When interstitial H in TiFeCo2 (space group P4/mmm) is calculated with r2SCAN, the H–host binding energy for a single guest atom is -0.29 eV, the volume change on inserting one H atom is 3.7 Å³, the net cell magnetic moment change ΔM for one added H atom is 0.87 Bohr magnetons and the net magnetic moment reduction caused by one added H atom is -0.87 Bohr magnetons.

When ScBi (space group P6$_{3}$/mmc) is calculated with r²SCAN+rVV10, the net magnetic moment μ is 0.00 μB per atom.

When NaGeTaO$_{5}$ (space group C2/c) is calculated with B3LYP, the calculated band gap E$_{g}$ is 5.44 eV.

We ran r2SCAN on TaMnCu$_{6}$ (space group Fm$\bar{3}$m) and found that its formation energy per atom is 0.21 eV per atom.

When LaNi$_{2}$B$_{2}$C (space group I4/mmm) is calculated with r2SCAN, the net magnetic moment μ is 0.00 μB per atom.

When YbTi8O6 (space group P2/m) is calculated with r2SCAN, the ρ is 5.65 g/cm3, the E$_{hull}$ (compound itself excluded from the hull) is 51 meV atom⁻¹, the cohesive energy (E$_{coh}$) is 6.09 eV per atom and the total density of states (TDOS) at E$_{F}$ is 0.48 per eV per atom.

We ran r²SCAN+rVV10 on the (111) facet of VO$_{2}$F (space group P4/n) and found that its surface energy γ is 0.22 J m⁻².

We ran r²SCAN+rVV10 on Tl$_{4}$TiO$_{4}$ (space group P4$_{2}$/n) and found that its bulk modulus B$_{0}$ is 22 GPa.